Simulation summary

ωB97X-D3(BJ) predicts that gaseous c-C4F7 (name: heptafluorocyclobutyl radical) has a zero-point energy of 1.171 eV.
ωB97X-D3(BJ) predicts that gaseous GeHCl (name: chlorogermylene) has a zero-point energy of 0.193 eV.